First-principles data

crystal & space group & system & functional & remark & result \\
\hline
single N atom on free-standing 1H-MoS$_2$ (monolayer), O_S substitutional defect on the upper face & - & - & r2SCAN+rVV10 & barely checked against measurements & E$_b$ (most stable site, vs. free atom, positive when bound) 1.26 eV \\
Ru & P63/mmc & W-C pair (W on Ru's site and interstitial C), 96-site supercell, 4.54 Å apart, sharing 1 host neighbour, C beside 6 Ru & RPBE on rescaled r2SCAN geometries & not checked against measurements; may not be converged with the k-mesh & E$_b$ (positive if bound) 0.003 eV \\
Mo & Im-3m & H-S pair (interstitial H and S on Mo's site), 108-site supercell & RPBE on rescaled r2SCAN geometries & not checked against measurements & binding energy of the lowest-energy configuration found (positive = attractive) 0.458 eV \\
cubic aluminium (Al) & Fm$\bar{3}$m & Cu_Al–F_Al pair (with F off-center), 108-site supercell, pair separation 3.34 Å, lattice-site separation 2.82 Å, 1 common host neighbor, F coordinated by 3 Al & PBEsol on rescaled r2SCAN geometries & the same calculation in r2SCAN missed its lab check on indium's pairs in Cu and Ag; may include binding to the vacancy beside F; may not be converged with the k-mesh & E$_b$ (positive if bound) 0.029 eV \\
cubic copper (Cu) & Fm$\bar{3}$m & Ni_Cu + H_i defect complex, separated by 1.55 Å, 3 host atoms adjacent to both, 3 Cu around H, 108-site supercell & RPBE on rescaled r2SCAN geometries & not checked against measurements & E$_b$ (positive if bound) 0.050 eV \\
one Hf atom on free-standing monolayer 1H-MoS2 with Re in place of one Mo & - & - & r2SCAN+rVV10 & this method missed its lab check; a lower state that displaces an atom of the sheet isn't counted & E$_b$ at the lowest-energy site, relative to the free atom (positive = bound) 4.61 eV; most favourable site energy per Hf atom relative to bulk Hf 2.08 eV; energy at the most stable site relative to an adatom on the pristine sheet -1.81 eV \\
one Pt atom on free-standing pristine monolayer 1H-WSe2, at 2% biaxial tension & - & - & r2SCAN+rVV10 & this method missed its lab check & E$_b$ at the lowest-energy site, relative to the free atom (positive = bound) 2.87 eV; most favourable site energy per Pt atom relative to bulk Pt 3.24 eV \\
RuAl & Pm-3m & C-O pair (interstitial C and interstitial O), CsCl type structure, 108-site supercell & r2SCAN & not checked against measurements & binding energy of the lowest-energy configuration found (positive = attractive) -0.011 eV \\
one Pb adatom on free-standing monolayer 1H-MoS$_2$ with three vacant S columns around one ring & - & - & RPBE on r2SCAN+rVV10 geometries & the same calculation in r2SCAN+rVV10 missed its lab check & E$_b$ at the lowest-energy site, relative to the free atom (positive = bound) 3.85 eV; energy at the top of the pass-through barrier, relative to the atom far from the sheet -0.27 eV; energy at the most stable site relative to an adatom on the pristine sheet -3.26 eV; transition-state energy for passing through the sheet, relative to an adatom on the pristine sheet 0.33 eV \\
one N atom on free-standing monolayer h-BN with a four-atom hole (one N and its three neighbours) & - & - & r2SCAN+rVV10 & barely checked against measurements & E$_b$ (most stable site, vs. free atom, positive when bound) 7.51 eV; E(adsorbed) − E(sheet) − ½E(N$_2$), deepest site -2.74 eV; energy relative to an adatom on the pristine sheet, at its deepest site -7.34 eV \\
one H atom on freestanding h-BN monolayer with a 4-atom nanopore (one N and its 3 nearest neighbours missing) & - & - & HSE06-D3(BJ) on r2SCAN+rVV10 geometries & barely checked against measurements & E$_b$ (most stable site, vs. free atom, positive when bound) 4.64 eV; E(adsorbed) − E(sheet) − ½E(H$_2$), deepest site -2.38 eV; energy relative to an adatom on the pristine sheet, at its deepest site -4.61 eV \\
cubic metallic rhodium (Rh) & Fm$\bar{3}$m & pair of Ti atoms, each substituting for Rh,, 108-site supercell, pair separation 4.67 Å, lattice-site separation 4.66 Å, 2 common host neighbors & PBEsol on rescaled r2SCAN geometries & the same calculation in r2SCAN missed its lab check on indium's pairs in Cu and Ag; the interaction reaches far, so further shells and periodic images may matter & E$_b$ (positive if bound) -0.078 eV \\
single F atom on a pristine freestanding 1H-MoS$_2$ monolayer & - & - & RPBE-D3(0) on r2SCAN+rVV10 geometries & barely checked against measurements & E$_b$ (most stable site, vs. free atom, positive when bound) 1.44 eV; E(adsorbed) − E(sheet) − ½E(F$_2$), deepest site -0.46 eV \\
Y adatom on free-standing 1L 1H-MoSe$_2$ with a MoSe6 nanopore (one Mo and all six Se bonded to it absent) & - & - & rev-vdW-DF2 on r2SCAN+rVV10 geometries & the same calculation in r2SCAN+rVV10 missed its lab check; the empty opening is metastable & E$_b$ at the lowest-energy site, relative to the free atom (positive = bound) 7.85 eV; energy at the top of the pass-through barrier, relative to the atom far from the sheet -7.52 eV; energy at the most stable site relative to an adatom on the pristine sheet -5.81 eV; transition-state energy for passing through the sheet, relative to an adatom on the pristine sheet -5.47 eV \\
single Sr atom on freestanding 1H-MoSe$_2$ monolayer with one Se vacancy in the top Se layer & - & - & r2SCAN+rVV10 & this method missed its lab check & E$_b$ at the lowest-energy site, relative to the free atom (positive = bound) 4.17 eV; energy at the top of the pass-through barrier, relative to the atom far from the sheet 2.57 eV; most favourable site energy per Sr atom relative to bulk Sr -2.19 eV; transition-state energy for passing through the sheet, relative to bulk Sr 4.55 eV; energy at the most stable site relative to an adatom on the pristine sheet -2.71 eV; transition-state energy for passing through the sheet, relative to an adatom on the pristine sheet 4.03 eV \\
single P atom on a freestanding 1H-WS$_2$ monolayer with one S vacancy in the top surface & - & - & rev-vdW-DF2 on r2SCAN+rVV10 geometries & barely checked against measurements & E$_b$ (most stable site, vs. free atom, positive when bound) 4.61 eV; energy relative to an adatom on the pristine sheet, at its deepest site -3.86 eV \\
one Re adatom on free-standing monolayer 1H-MoS$_2$ with three vacant S columns around one ring & - & - & r2SCAN+rVV10 & this method missed its lab check; a lower state that displaces an atom of the sheet isn't counted & E$_b$ at the lowest-energy site, relative to the free atom (positive = bound) 6.59 eV; most favourable site energy per Re atom relative to bulk Re 1.37 eV; energy at the most stable site relative to an adatom on the pristine sheet -4.90 eV \\
isolated Ru atom on a suspended pristine 1T-PtS$_2$ monolayer & - & - & RPBE on r2SCAN+rVV10 geometries & the same calculation in r2SCAN+rVV10 missed its lab check; may not be converged; at its deepest site the atom has taken the place of one Pt, which it pushed off & E$_b$ at the lowest-energy site, relative to the free atom (positive = bound) 3.60 eV \\
Pb adatom on freestanding O-doped divacancy graphene with 4 O atoms substituted at the vacancy edge & - & - & rev-vdW-DF2 on r2SCAN+rVV10 geometries & the same calculation in r2SCAN+rVV10 missed its lab check & E$_b$ at the lowest-energy site, relative to the free atom (positive = bound) 0.79 eV; energy at the most stable site relative to an adatom on the pristine sheet -0.32 eV \\
orthorhombic nickel monosilicide (NiSi) & Pnma & C-N pair (both atoms off-center substitutionals on Ni sites), MnP-type structure, 96-site supercell, pair separation 2.58 Å (ideal site separation 2.65 Å), no shared host neighbours, C coordinated by 3 Si and 1 Ni, N by 3 Si & r2SCAN & not checked against measurements; may include binding to the vacancies beside the guests; the interaction reaches far, so further shells and periodic images may matter & E$_b$ (positive if bound) 1.168 eV \\
one Zr atom on free-standing monolayer 1T-SnS2 with two S vacancies, one in each face and as close as they can be & - & - & RPBE on r2SCAN+rVV10 geometries & the same calculation in r2SCAN+rVV10 missed its lab check; a lower state that displaces an atom of the sheet isn't counted & E$_b$ at the lowest-energy site, relative to the free atom (positive = bound) 6.87 eV; energy at the most stable site relative to an adatom on the pristine sheet -0.90 eV \\
one V atom on free-standing monolayer 1H-TaS2 with O in place of one S of the upper face & - & - & RPBE on rev-vdW-DF2 geometries & the same calculation in r2SCAN+rVV10 missed its lab check & E$_b$ at the lowest-energy site, relative to the free atom (positive = bound) 4.87 eV; energy at the top of the pass-through barrier, relative to the atom far from the sheet -2.14 eV; energy at the most stable site relative to an adatom on the pristine sheet -0.24 eV; transition-state energy for passing through the sheet, relative to an adatom on the pristine sheet 2.49 eV \\
tetragonal copper dialuminide (CuAl$_2$) & I4/mcm & Si_Cu + C_i defect complex, θ phase, supercell of 96 sites, pair separation 3.83 Å, 1 common host neighbour, C coordinated by 4 Al & RPBE on rescaled r2SCAN geometries & not checked against measurements; the lone Si has another site of nearly the same energy; may not be converged with the k-mesh & E$_b$ (positive if bound) -0.036 eV \\
one Ca atom on substrate-free monolayer 1H-MoTe$_2$ with one vacant Mo site & - & - & rev-vdW-DF2 on r2SCAN+rVV10 geometries & the same calculation in r2SCAN+rVV10 missed its lab check & E$_b$ at the lowest-energy site, relative to the free atom (positive = bound) 4.61 eV; energy at the top of the pass-through barrier, relative to the atom far from the sheet -2.08 eV; energy at the most stable site relative to an adatom on the pristine sheet -3.65 eV; transition-state energy for passing through the sheet, relative to an adatom on the pristine sheet -1.12 eV \\